| compound | system | method | remark | C_Q (e²qQ/h) of ²H [MHz] | η_Q |
|---|---|---|---|---|---|
| low-density amorphous InGaZnO4 (5.24 g/cm³) | H atom (neighbours Zn at 1.74 Å (which has 4 O), In at 1.86 Å (4 O); nearest O at 2.71 and 2.72 Å) at an O vacancy holding one H (charge +1; as H on metal; the missing O was bonded to 1 In and 2 Zn; nearest metals Zn at 1.8 Å, In at 2.2 Å, Zn at 2.9 Å, Ga at 3.1 Å and Ga at 3.2 Å) | LAK on r2SCAN geometries | such values missed their lab check, which had only other elements; a learned potential made the glass | 0.053 | 0.47 |